With LAK, we obtain for Ba2Ag4Sn3Bi in P-4m2 a density of states within about 0.2 eV of the Fermi energy of 0.437 states/eV per atom.
With r2SCAN+rVV10, we obtain for Nb2Ta5W in Imm2, orthorhombic a density of states within about 0.2 eV of the Fermi energy of 1.151 states/eV per atom.
Calculations on HfKS2 in R-3m, rhombohedral with PBEsol yield a density of states within about 0.2 eV of the Fermi energy of 0.356 states/eV per atom, an average v_F of 5.852 10⁵ m/s, a VRH shear modulus G of 40.50 GPa, a modulus of elasticity (Hill average) of 100.5 GPa, an elastic stiffness constant C11 of 126.2 GPa and an elastic stiffness constant C12 of 31.36 GPa.
Calculations on BaHfP2 in P4/nmm with vdW-DF-cx yield a density of states within about 0.2 eV of the Fermi energy of 0.079 states/eV per atom.
Calculations on IrO4W in Cmmm, orthorhombic (+1% (100) biaxial strain) with PBEsol yield a density of states within about 0.2 eV of the Fermi energy of 0.284 states/eV per atom, an energy relative to the unstrained structure of 3.916 meV/atom and a mean in-plane stress σ_∥ (positive = tensile) of 5.922 GPa.
Calculations on F6PdTa in Fm-3m, cubic (6 GPa) with SOGGA (remark: doubtful: the average over energy may be far from the value at the Fermi level itself, and can even change the other way) yield a density of states within about 0.2 eV of the Fermi energy of 0.845 states/eV per atom.
Calculations on Fe3Hf4Rh in P4/mmm, tetragonal with PBEsol yield a density of states within about 0.2 eV of the Fermi energy of 0.587 states/eV per atom, a VRH shear modulus G of 67.91 GPa, a modulus of elasticity (Hill average) of 181.5 GPa, an elastic stiffness constant C11 of 283.8 GPa, an elastic stiffness constant C12 of 128.4 GPa and an elastic stiffness constant C13 of 140.5 GPa.
With r2SCAN+SOC, we obtain for AuNb8 in I4/mmm, tetragonal (+1% (001) biaxial strain) a density of states within about 0.2 eV of the Fermi energy of 0.849 states/eV per atom.